- diamond cubic Si (Fd-3m), B on Si's site next to interstitial Co, charge 0, spin 1, about C3v symmetry: DFT-HSE06 net spin on all the B atoms 0.06 electrons, net spin on all the Co atoms 1.79 electrons, net spin on all the Si atoms 0.15 electrons
- β-trisilicon tetranitride, B-B pair (B_Si–B_Si), charge state -1, total spin 1/2, point group approx. Cs: DD-PBE0 on HSE06 geometries net spin on all the B atoms -0.02 electrons, net spin on all the N atoms 1.02 electrons, net spin on all the Si atoms 0.01 electrons
- zincblende boron nitride, B interstitial (B_i), q = +2, S = 1/2, approximately C_3v symmetry: DFT-HSE06 (remark: this charge is never the stable one) net spin on all the B atoms 0.74 electrons, net spin on all the N atoms 0.26 electrons
- 3C-carborundum, B-for-Si substitution (B_Si), 3C polytype, q = 0, S = 1/2, near-C3v symmetry: DD-PBE0 on HSE06 geometries net spin on all the B atoms 0.03 electrons, net spin on all the C atoms 0.90 electrons, net spin on all the Si atoms 0.07 electrons
- disilicon dinitride oxide (Cmc2_1), vacancy-B pair (V_N–B_Si), defect charge -1, electron spin 1/2, point symmetry ~C1: r²SCAN on HSE06 geometries (remark: this charge is never the stable one) net spin on all the B atoms 0.29 electrons, net spin on all the N atoms 0.16 electrons, net spin on all the O atoms 0.09 electrons, net spin on all the Si atoms 0.46 electrons